{"compound": "NiHfSi", "space_group": "#216", "method": "PBEsol", "bulk modulus [GPa]": 168}
{"compound": "Pd", "space_group": "Fm-3m", "method": "LDA", "bulk modulus [GPa]": 228, "experimental value": "bulk modulus 180.8 GPa (fcc)"}
{"compound": "VNbO₅", "space_group": "#9", "method": "PET-OMat-S (machine-learned potential)", "bulk modulus [GPa]": 100}
{"compound": "BaCo2SbAsO8", "space_group": "R3", "method": "MACE-MPA-0 (machine-learned potential)", "bulk modulus [GPa]": 56}
{"compound": "FeSi-type BeAu", "method": "LDA", "bulk modulus [GPa]": 185}
{"compound": "ordered SbTe₀.₅Se₀.₅", "space_group": "#156", "method": "SevenNet-0+D3(BJ) (machine-learned potential)", "bulk modulus [GPa]": 42}
{"compound": "gold", "method": "rSCAN", "bulk modulus [GPa]": 155, "experimental value": "bulk modulus 166 GPa (fcc)"}
{"compound": "HfSi2CGe2", "space_group": "Imm2", "method": "PET-OMat-S (machine-learned potential)", "bulk modulus [GPa]": 93}